## Ag15Ge2P15N32 (I-4)
HSE06 results
V/N: 11 Å³/atom